bare TiN(100) slab, reaction Mo(CO)6 → Mo(CO)5* + CO* at a full inhibitor layer of thiophene (bound by thiophene → C4H3S* + ½ H2; 3.9 per nm²), less one molecule per cell,, 1.78 nm² cell, gas at 10 Pa | transition-state theory on rev-vdW-DF2//r²SCAN+rVV10 (remark: not checked against measurements; other bonds change too; the inhibitors move aside, over an unknown barrier; with estimated vibrations) | log10 of the backward rate constant (s⁻¹) at 250 °C 4.9